DFT results

With r2SCAN+rVV10, we obtain for the etch step (*O)2SiF2 + HF(g) + NH3(g) → (*O)SiF3 + *OH + NH3(g) (HF breaking the Si-O back bond, with NH3 as the proton's relay) on F/SiO2(0001) (α-quartz, F coverage 9.7 nm⁻²) (simulation cell of 1.44 nm²) (remark: not checked against measurements; a better way to the gas may need less) a desorption energy of the gaseous product of 0.78 eV.